Zr3Te2 (space group I4/mmm, tetragonal), bromine on the tellurium site, on 1 of 10 sublattice sites; DFT (LDA) (remark: doubtful: it includes the strain energy of another functional's geometry); substitution energy E_sub: -0.37 eV
GeBiTe3 (space group P-31m, trigonal), selenium on the tellurium site, on 1 of 18 sublattice sites; optB88-vdW (remark: doubtful: it includes the strain energy of another functional's geometry); substitution energy E_sub: -0.26 eV
Sc3CuZn3Si2 (space group P31m, trigonal), indium on the silicon site, on 1 of 6 sublattice sites; DFT-HSE06; substitution energy E_sub: 1.28 eV
Au3SnP7 (space group P21/m), Sb substituting for Sn, 1 in 4; DFT-r2SCAN; substitution energy E_sub: 1.01 eV
Sn5Ge11 (space group Pm, monoclinic), indium on the tin site (site 5 of 5), on 1 of 10 sublattice sites; r²SCAN+D3(BJ); substitution energy E_sub: 0.08 eV
IrPTe (space group Pbca, orthorhombic), arsenic on the phosphorus site, on 1 of 8 sublattice sites; PET-MAD-S 1.6+D3(BJ) (machine-learned potential); substitution energy E_sub: 0.33 eV
Pd13Si2 (space group P-1), Bi substituting for Si, 1 in 4; r²SCAN+SOC (remark: doubtful: it includes the strain energy of another functional's geometry); substitution energy E_sub: 1.80 eV
BaWO4 (space group P21/m, monoclinic), nitrogen on the oxygen site (site 2 of 3), on 1 of 16 sublattice sites; DFT-PBEsol; substitution energy E_sub: 4.65 eV
Nb3B2 (space group P4/mbm, tetragonal), titanium on the niobium site (6-fold site), on 1 of 18 sublattice sites; mBEEF (remark: doubtful: it includes the strain energy of another functional's geometry); substitution energy E_sub: 0.14 eV
rock-salt HfC (space group Fm-3m), Au substituting for Hf, 1 in 16; DFT-r2SCAN; substitution energy E_sub: 7.38 eV
HfPd3Te7Se (space group P3m1, trigonal), platinum on the palladium site (site 3 of 3), on 1 of 9 sublattice sites; BEEF-vdW (remark: doubtful: it includes the strain energy of another functional's geometry); substitution energy E_sub: -0.26 eV
V3AlC2 (space group P63/mmc, hexagonal), boron on the carbon site, on 1 of 16 sublattice sites; DFT-PBEsol; substitution energy E_sub: 0.45 eV
tetragonal Pb3O4, hafnium on the lead site (6-fold site), on 1 of 12 sublattice sites; DFT (LDA) (remark: doubtful: it includes the strain energy of another functional's geometry); substitution energy E_sub: -8.02 eV
Fe12PtPd3 (space group Im-3m, cubic), cadmium on the palladium site, on 1 of 6 sublattice sites; PET-OMat-S (machine-learned potential); substitution energy E_sub: 1.12 eV
SnSi3CGe3 (space group R3m, rhombohedral), indium on the tin site, on 1 of 4 sublattice sites; MS1 (remark: doubtful: it includes the strain energy of another functional's geometry); substitution energy E_sub: 0.25 eV
Sr4MgZn3 (space group Pmm2), Ca substituting for Sr (next to 7 Zn), 1 in 16; DFT-HSE06; substitution energy E_sub: -0.01 eV
TaIrCoAl (space group P4mm), Hf substituting for Ta, 1 in 8; TM (remark: doubtful: it includes the strain energy of another functional's geometry); substitution energy E_sub: -0.22 eV
akimotoite (MgSiO3) (space group R-3), Zr substituting for Mg, 1 in 8; MS-PBEl; substitution energy E_sub: 4.24 eV
GdCrO3 (space group Pnma, orthorhombic), chlorine on the oxygen site (4-fold site), on 1 of 24 sublattice sites; DFT-r2SCAN (remark: not the ground state); substitution energy E_sub: 5.11 eV
NbAu2 (space group P6/mmm), Ni substituting for Au, 1 in 18; DFT-PBEsol; substitution energy E_sub: -0.24 eV
Ta2NbN3 (space group P-6, hexagonal), lead on the niobium site, on 1 of 6 sublattice sites; DFT-r2SCAN; substitution energy E_sub: 8.09 eV
Nb6PtAl (space group Pm-3, cubic), germanium on the aluminum site, on 1 of 4 sublattice sites; DFT-HSE06; substitution energy E_sub: -0.29 eV
Y2RuNi (space group P4/mmm, tetragonal), calcium on the yttrium site, on 1 of 16 sublattice sites; MACE-MPA-0 (machine-learned potential); substitution energy E_sub: 1.06 eV
InAl2C (space group P63/mmc, hexagonal), gallium on the indium site, on 1 of 8 sublattice sites; PET-MAD-S 1.6 (machine-learned potential); substitution energy E_sub: -0.21 eV